crystal & symmetry & system & functional & remark & result \\
\hline
gas-phase reaction BiH2(hmds) → BiH2 + hmds & - & hmds: bis(trimethylsilyl)amido & a collision-limit estimate on ωB97M-V//PBE0-D3(BJ) & not checked against measurements & log10 of an upper bound on the high-pressure rate constant in s⁻¹ (200 °C) -6.5; log10 of an upper bound on the high-pressure rate constant in s⁻¹ (300 °C) -2.0; log10 of an upper bound on the high-pressure rate constant in s⁻¹ (400 °C) 1.1 \\
zinc-blende Ge0.5Si0.5 & - & substitutional Mg impurity at the Si site, ordered model, charge -2, no free-carrier scattering, 1e20 defects/cm³ & HSE06 (partly with r²SCAN force constants) + T-matrix and Boltzmann transport & the same calculation in r2SCAN missed its lab check on dopants that give free carriers; the change in the bonds probably reaches beyond the atoms calculated; the real, disordered material conducts heat much less well & mean phonon-defect scattering rate from the force-constant change alone (0.5 THz) 0.028 ns⁻¹; mean phonon-defect scattering rate from the force-constant change alone (1 THz) 0.51 ns⁻¹; mean phonon-defect scattering rate from the force-constant change alone (1.5 THz) 3.6 ns⁻¹; mean phonon-defect scattering rate from the force-constant change alone (2 THz) 37 ns⁻¹; mean phonon-defect scattering rate from the force-constant change alone (3 THz) 130 ns⁻¹; mean phonon-defect scattering rate from the force-constant change alone (4 THz) 75 ns⁻¹ \\
reaction GaHFCl(g) + e⁻ → GaFCl(g) + H⁻(g) & - & - & CCSD(T)//ωB97X-D3(BJ) & not checked against measurements & thermochemical threshold energy at 0 K 2.67 eV \\
adatom of S on free-standing puckered monolayer GeS & - & - & r²SCAN+rVV10 with spin–orbit coupling & an unsure charge correction; such values missed their lab check & transition level above valence band (+2/+1) -0.69 eV; transition level below conduction band (+2/+1) 2.64 eV; transition level relative to the vacuum level (+2/+1) -6.02 eV \\
HfO2 in the monoclinic P21/c phase & - & clamped to the polar phase's (101) plane at +2% biaxial strain, in its own lowest orientation & LDA & not checked against measurements & mean static permittivity (at fixed strain) 17.7; static permittivity normal to the film (at fixed strain, with its long axis at about 45° to the film's normal, its twofold axis in the film's plane and the normal within its obtuse angle) 19.6; mean optical permittivity 5.14; lowest principal static permittivity (at fixed strain) 15.3; middle principal static permittivity (at fixed strain) 17.5; highest principal static permittivity (at fixed strain) 20.2 \\
am-In2O3 & - & O atom (bonded to 4 In; 3.02 Å from the defect) at an O vacancy holding one H (charge +1; as H on metal; the missing O was bonded to 3 In; nearest metals In at 1.6 Å, In at 2.2 Å, In at 2.4 Å, In at 3.1 Å and In at 3.8 Å) & r²SCAN & not checked against measurements; a learned potential made the glass; includes a lasting rearrangement of the glass; without the cell's charged background, about 0.2 eV higher per unit of positive charge; with the core hole its sign may differ & initial-state O 1s binding-energy shift (relative to its element's mean in the defect-free film) 0.28 eV; initial-state O 1s binding-energy shift (relative to the same atom without the defect) 0.40 eV \\
O vacancy in low-density a-InGaZnO4 (density 5.24 g/cm³) & - & mean over sites & r²SCAN & a learned potential made the glass; not checked against measurements & lowest single-hop barrier (charge +2, the vacancy moves) 0.69 eV \\
Si & Fd-3m, cubic & Si-site In at the (111) ISF, charge 0, with its carrier, as in a heavily doped crystal & r²SCAN (VASP) & - & Bader charge of In (on the site nearest the fault plane) 0.2 e; shortest In-Si distance (on the site nearest the fault plane) 2.518 Å; displacement of In off its site (on the site nearest the fault plane) 0.03 Å; Bader charge of In (far from the fault) 0.2 e; shortest In-Si distance (far from the fault) 2.511 Å; displacement of In off its site (far from the fault) 0.01 Å \\
YAl3N4 & Cm & Cr on Al's site, an ordered alloy, on the 2a site with 4 N neighbours at a mean 1.95 Å & r²SCAN with HSE06 band edges & such peaks were too low in GaN; this method missed its lab check on levels & emission peak if radiative (hole capture at charge 0) 1.37 eV \\
gaseous RuOF2⁺ & - & quartet, cation of: difluorooxoruthenium & PBE0-D3(BJ)//ωB97X-D3(BJ) & a ground state's spin is unsure & electronic energy of the doublet relative to the quartet 0.15 eV \\
monoclinic ZrO2 & P2_1/c, monoclinic & interstitial O, charge 0, on the O site with 3 Zr at 2.05 to 2.16 Å, atom: O with 1 O at 1.48 Å and 3 Zr at 2.20 to 2.39 Å, part of the defect & r²SCAN & - & Bader charge of O (ground state) -0.70 e \\
Al2O3 on In0.5Ga0.5As(001) (As-term.) & - & added O atom (bonded to 1 H at 0.99 Å, 1 Ga at 1.95 Å and 1 In at 2.25 Å; 4.9 Å into the In0.5Ga0.5As from the interface) at O on As's site with added H (charge 0; 4.4 Å into the In0.5Ga0.5As from the interface) in a stack & r²SCAN ΔSCF on HSE06 geometries & atoms' shifts narrowly missed their lab check; one small model of the interface; the alloy is an ordered stand-in; includes this model's interface dipole & core-level O 1s binding-energy shift (relative to the mean line inside the amorphous Al2O3 without the defect) -1.53 eV \\
methylated amorphous SiO2 with 2.8 × 10¹⁴ Si-CH3/cm² and 1.4 × 10¹⁴ OH/cm² (SiOCH model) & - & reaction O-H* + MoO2Br2 → O-MoO2Br* + HBr, 1.45 nm² cell, gas at 10 Pa & transition-state theory on optB88-vdW//r²SCAN+rVV10 & r2SCAN+rVV10 missed its lab check on sticking probabilities; one patch of a glass that a learned potential made; the slab may have a lower form & Arrhenius activation energy of the reaction from the adsorbed state (250 °C) 0.79 eV; log10 of the rate constant of the reaction from the adsorbed state in s⁻¹ (250 °C) 4.6; log10 of the reverse rate constant in s⁻¹ (250 °C) 6.7; log10 of the reaction probability per collision (250 °C) -5.6 \\
gas-phase reaction NiCl2(thf) → NiCl2 + THF & - & thf: tetrahydrofuran & ωB97M-V//PBE0-D3(BJ) & this method missed its lab check & bond dissociation enthalpy at 298 K 100.7 kJ/mol; Gibbs energy of reaction at 298 K and 1 bar 60 kJ/mol; Gibbs energy of reaction at 500 K and 1 bar 31 kJ/mol; Gibbs energy of reaction at 700 K and 1 bar 2 kJ/mol \\
Pd3Pb2As & Cmc2_1, orthorhombic & r2SCAN structure, axes c < b < a & HSE06 & - & ballistic conductance per area (across the (111) plane) 0.315 ×10¹⁵ S/m² \\
elementary step N2H4* + * → NH2NH* + H* on Rh(111) & - & - & rev-vdW-DF2 & this method missed its lab check & activation barrier from the adsorbed reactant 0.83 eV; energy of the transition state relative to the gas-phase reactant -0.73 eV \\